{"compound": "Hf₃N(112̄0) surface", "space_group": "P6₃22", "system": "13.8 Å film", "method": "PET-MAD-S 1.6 (machine-learned potential)", "E_surf [J m⁻²]": 2.8}
{"compound": "HfO₂Sc₆Zr", "space_group": "Cm", "method": "r²SCAN", "DOS within ~0.4 eV of EF [states/eV per atom]": 0.991, "VRH shear modulus G [GPa]": 48.72, "isotropic Young's modulus in the Voigt–Reuss–Hill (VRH) scheme [GPa]": 123.9, "mixing enthalpy with respect to Cm Sc₃ZrO and Cm Sc₃HfO [meV/atom]": -0.468, "ν_VRH": 0.272, "aggregate compressional wave velocity VP [km/s]": 5.587}
{"compound": "copper monoxide (CuO)", "space_group": "P4₂/mmc", "system": "S_O, 1 in 16", "method": "r²SCAN+D3(BJ)", "remark": "doubtful: a missing or small moment may come from starting with too little spin, or none", "substitutional energy [eV]": 1.5}
{"compound": "Co₄Ni₅(100) surface", "space_group": "I4/mmm", "system": "3.7 Å film", "method": "r²SCAN", "E_surf [J m⁻²]": 2.5}
{"compound": "Al₂BGaN₄", "space_group": "I4̄", "method": "PBEsol", "minimum optical phonon frequency ω_min at the Γ point (imaginary modes negative) [cm⁻¹]": 281.7}
{"compound": "vacancy-ordered double perovskite Rb2ZrCl6", "space_group": "Fm-3m", "system": "neutral H interstitial, 36-atom cell", "method": "r²SCAN", "largest displacement of a host atom [Å]": 0.580}
{"compound": "Zr3CoNi2Al3", "space_group": "P-62m", "method": "MS-B86bl", "remark": "doubtful: it includes the strain energy of another functional's geometry", "formation enthalpy [eV/atom]": -0.6}
{"compound": "KPb2C2O6F", "space_group": "P63/mmc", "system": "sheet, 1 layer", "method": "LDA", "cleaving energy [J m⁻²]": 0.5}
{"compound": "Al₂GaP₃", "space_group": "P31m", "system": "Ge_Ga, 1 in 6", "method": "LDA", "remark": "doubtful: it includes the strain energy of another functional's geometry", "substitutional energy [eV]": 1.4}
{"compound": "Tl2MnSnCl6", "space_group": "R-3", "system": "In substituting for Mn, 1 in 4", "method": "DD-r²SCANH", "remark": "not the ground state", "total spin magnetic moment of the cell [μB]": 16, "maximum atom-resolved spin moment [μB]": 4.577}
{"compound": "Fe₇Ga₂Sc₃", "space_group": "C2/m", "method": "PBEsol", "DOS within ~0.4 eV of EF [states/eV per atom]": 0.833, "spin polarisation of the electronic states near the Fermi level [%]": -6.71, "maximum atom-resolved spin moment [μB]": 1.782}
{"compound": "HfS₂Se₂V", "system": "Va_Se× in a sheet, 36-atom cell", "method": "LDA", "remark": "doubtful", "WF [eV]": 5.4}
{"compound": "Ti4RuAg", "space_group": "P4/mmm", "system": "(110) surface, 4.2 Å film", "method": "HSEsol", "WF [eV]": 4.2}
{"compound": "Bi₂Se₂Te", "system": "S_Se (3-fold site) in a sheet, 7.14% S", "method": "HSE06", "thickness d from the bottommost to the topmost atom [Å]": 7.083, "average distance from the impurity site to the 3 nearest atoms [Å]": 2.737, "areal strain based on area per atom [%]": -0.272}
{"compound": "Sb₂Se₂Te", "space_group": "R3m", "method": "r²SCAN+rVV10", "calculated widest band gap in the vicinity of the Fermi level [eV]": 0.540, "calculated energy gap between occupied and unoccupied states [eV]": 0.540}
{"compound": "Cu₄Pt₅", "space_group": "I4/mmm", "method": "HSE06", "calculated band-gap energy [eV]": 0.0}